Computed values

* SiH₃CH₃* → CH₃* + SiH₃* on Mo₃Si(110) with Si termination and a N(CH₃)₂ precoverage of 3.7 per nm², 1.35 nm² cell: rev-vdW-DF2 (remark: the layer rearranges into a higher form than its reference, and a lower one may exist; the search may have missed a lower arrangement of the layer) breaking C-Si bond distance at the TS 2.27 angstrom, magnitude of the imaginary frequency at the transition state in the rigid-slab approximation 304 cm^-1, net atomic Bader charges summed over the adsorbate in the transition state -0.64 e, E_ZPE(TS) − E_ZPE(IS) -0.04 eV
* cyclo[C(CH₂CH₃)(SiCl₂)CHCHCHCH]* decomposition to adsorbed ethylcyclopentadienyl and SiCl₂* over Co/Si-terminated CoSi₂(110): rev-vdW-DF2 breaking C-Si bond distance at the TS 2.60 angstrom, magnitude of the imaginary frequency at the transition state in the rigid-slab approximation 138 cm^-1, net atomic Bader charges summed over the adsorbate in the transition state -0.59 e, E_ZPE(TS) − E_ZPE(IS) -0.05 eV
* the reaction SiICH3* → CH3* + SiI* on Mo/Si-terminated tetragonal MoSi2(110): rev-vdW-DF2 breaking C-Si bond distance at the TS 2.65 angstrom, magnitude of the imaginary frequency at the transition state in the rigid-slab approximation 572 cm^-1, net atomic Bader charges summed over the adsorbate in the transition state -0.36 e, E_ZPE(TS) − E_ZPE(IS) -0.09 eV
* SiBr₂CH₃_ad → CH₃_ad + SiBr₂_ad on ZrSi₂(021) (Si-term., c < a < b): rev-vdW-DF2 breaking C-Si bond distance at the TS 2.13 angstrom, magnitude of the imaginary frequency at the transition state in the rigid-slab approximation 179 cm^-1, net atomic Bader charges summed over the adsorbate in the transition state -0.64 e, E_ZPE(TS) − E_ZPE(IS) -0.07 eV